non-crystalline InGaZnO₄ formed by cooling at 270 kelvin per picosecond, O atom (bonded to 1 In, 2 Ga and 1 Zn at 1.88 to 2.28 Å), quenched structure 4, no defects by LAK on r2SCAN geometries (remark: such values missed their lab check; a learned potential made the glass) => C_Q(¹⁷O) 4.65 MHz